Simulation summary

* Cd4S3Se2Sr (space group Immm, No. 71): r2SCAN ΔEf -1.01 eV atom⁻¹
* Ti4AsN2S (space group P-6m2): HSE06 ΔEf -1.55 eV atom⁻¹
* CdOSc2Zr (space group P4/mmm, No. 123): LDA ΔEf -1.56 eV atom⁻¹
* AgBiO2 (space group R-3m): mBEEF ΔEf -0.83 eV atom⁻¹
* Pt3IrSi2 (space group P-4m2): HSE06 ΔEf -0.90 eV atom⁻¹
* AsCaMg2P (space group P-3m1, No. 164), superlattice, 2/2 stacking: r2SCAN ΔEf -1.14 eV atom⁻¹
* Na2SrGeI6 (space group R3): LDA (remark: doubtful: it includes the strain energy of another functional's geometry) ΔEf -1.39 eV atom⁻¹
* Ti4SSe7 (space group P3m1): LDA (remark: doubtful: it includes the strain energy of another functional's geometry) ΔEf -1.14 eV atom⁻¹
* Hg3S4Zn (space group Amm2, No. 38): HSE06 ΔEf -0.38 eV atom⁻¹
* GeSi3Ti2 (space group P4/mmm, No. 123): PBEsol ΔEf -0.43 eV atom⁻¹
* Cs2HgS2 (space group I4/mmm, No. 139): HSE06 ΔEf -0.96 eV atom⁻¹
* Lu3Sb2S (space group P-3m1): MACE-MPA-0 (machine-learned potential) ΔEf -1.26 eV atom⁻¹